regular C-C bond with added 2 H near the interface of SiO2 on the polar faces of 4H-SiC (model 4), 1.1 Å into the 4H-SiC from its (0001) silicon-face interface with SiO2 (interface 1) | HISS (remark: one site in one model; a metastable level in HSE06; the defect moves or rebonds away from this site; the same calculation in HSE06 missed its lab check) | transition level above valence band of 4H-SiC (+2/+1): 1.16 eV | transition level above valence band of 4H-SiC (+1/0): 0.02 eV